According to HISS, the CoCu3(010) surface (space group C2/m, No. 12) (7.4 Å film) has an average DOS within approximately ±0.2 eV of the Fermi level of 0.269 states/eV per atom, a degree of spin polarisation around EF of -1.50 % and a maximum local spin moment of 1.977 μB.

At the LDA level, neutral magnesium on the bismuth site in Mg4Bi3 (space group I-43d, No. 220) (28-atom cell) shows an average DOS within approximately ±0.4 eV of the Fermi level of 0.353 states/eV per atom.

According to LDA, substitutional bismuth on the titanium site (11-fold site) in Ti2Sn (space group P6_3/mmc, No. 194) (1 in 24) has an average DOS within approximately ±0.4 eV of the Fermi level of 1.004 states/eV per atom.

According to BEEF-vdW, the (010) surface of Zr2ZnAl (space group Amm2) (5.0 Å film) has an average DOS within approximately ±0.2 eV of the Fermi level of 1.264 states/eV per atom.

At the PET-OMAD-S (machine-learned potential) level, the neutral hydrogen interstitial in Ti2Rh9Cu (space group P4/mmm, No. 123) (48-atom cell, from the pure elements) shows a ΔEf of -0.30 eV.

At the r2SCAN level, a neutral missing magnesium atom (site 1 of 3) in Mg5Y3 (space group Cmmm, No. 65) (32-atom cell, Y-rich) shows a ΔEf of 1.43 eV.

According to PBEsol, Tl16AlGa (space group C2/m) has a mass density of 11.29 g/cm³, a ⟨dNN⟩ of 3.224 Å, a length of lattice vector a of 11.84 Å, a b of 11.54 Å, a cell parameter along the c axis of 7.647 Å and a β (conventional cell) of 108.7 degrees.

According to r2SCAN, a neutral Sr vacancy (site 4 of 4) in Sr3Mg2 (space group P4/mmm) (40-atom cell) has an average outward relaxation of the first-neighbor shell around the defect of -0.167 Å and a greatest distance moved by any host atom of 0.520 Å.